Computed values

With HSE06, we obtain for N on O's site next to a vacancy of O in ZrSiO4 (I41/amd) (in its lowest form at each charge) (remark: not checked against measurements) a lowest principal value of the elastic dipole (positive if it expands the crystal) (charge -1, Fermi level at the valence band top) of -3.0 eV, a middle principal value of the elastic dipole (positive if it expands the crystal) (charge -1, Fermi level at the valence band top) of 0.1 eV and a highest principal value of the elastic dipole (positive if it expands the crystal) (charge -1, Fermi level at the valence band top) of 0.9 eV. With HSE06 on r2SCAN+rVV10 geometries, we obtain for a bilayer of HfSSe (S-Hf-Se from the bottom) in AbC BcA stacking (sites lettered from the bottom, anions in capitals) (remark: not checked against measurements) a valence band maximum relative to the vacuum above (at Γ) of -6.366 eV, a share of the valence band maximum on layer 1 from the bottom of 14 %, a share of the valence band maximum on layer 2 from the bottom of 86 %, a conduction band minimum relative to the vacuum above (at M) of -4.980 eV, a share of the conduction band minimum on layer 1 from the bottom of 63 % and a share of the conduction band minimum on layer 2 from the bottom of 37 %.